DFT results

With r²SCAN+rVV10 with HSE06 band edges, we obtain for O vacancy in C16H15NO3S2 in P-1 (site 2i at 0.31 0.59 0.28) a (0/-) acceptor level above the valence band of 2.87 eV and a (0/-) acceptor level below the conduction band of 0.48 eV.